Simulation summary

r²SCAN+U predicts that the (20-3) surface of Fe8O9 [P-1] has an energy of adsorption Ead of H bound to an anion of -0.82 eV. r²SCAN+U gives Sc2MoO6(110) [P42/mnm] an energy of adsorption Ead of H bound to an anion of -0.96 eV. r²SCAN+U predicts that the (100) surface of CaCo3(P2O7)2 [P21/c] has an energy of adsorption Ead of H bound to an anion of 0.56 eV. r²SCAN+U predicts that the (01-2) surface of La5Mo2O12 [C2] has an energy of adsorption Ead of H bound to an anion of -0.66 eV. r²SCAN+U predicts that inverse trirutile Cr2WO6(110) has an energy of adsorption Ead of H bound to an anion of -0.68 eV. r²SCAN+U predicts that CaV2O4(001) [Fddd] has an energy of adsorption Ead of H bound to an anion of 0.17 eV. r²SCAN+U predicts that inverse spinel NiFe2O4(110) [Imma] has an energy of adsorption Ead of H bound to an anion of -2.21 eV. DFT-r2SCAN predicts that Ca2HfO4(111) [Pbam] has an energy of adsorption Ead of H bound to an anion of 0.45 eV.